Simulation summary

According to r2SCAN meta-GGA, the (001) surface of EuBi$_{2}$S$_{4}$ (europium bismuth sulfide) (space group Pnma, #62) (S termination above BiS) has a mean of the two principal surface stresses (tension positive) of -0.5 N/m.
At the r2SCAN meta-GGA level, TiNiSi-type MnNiGe(001) surface (Mn termination above Ge) shows a site-projected magnetic moment of the outermost Mn atoms of 3.94 Bohr magnetons.
At the r2SCAN meta-GGA level, Sc$_{5}$SeS$_{5}$(001) surface (space group C2/m, #12) (half a layer of S termination above Sc, S and Sc) shows a mean of the two principal surface stresses (tension positive) of 0.3 N/m.
According to PBE0, Sr substituting for Hf adjacent to Ti substituting for Hf in monoclinic hafnium dioxide has a complex binding energy (energy cost of separating the pair) for (Sr$_{\mathrm{Hf}}$-Ti$_{\mathrm{Hf}}$)$^{2-}$ from Sr$_{\mathrm{Hf}}^{2-}$ + Ti$_{\mathrm{Hf}}^{0}$ of 0.49 eV and a complex binding energy (energy cost of separating the pair) for (Sr$_{\mathrm{Hf}}$-Ti$_{\mathrm{Hf}}$)$^{3-}$ from Sr$_{\mathrm{Hf}}^{2-}$ + Ti$_{\mathrm{Hf}}^{-}$ of -0.20 eV.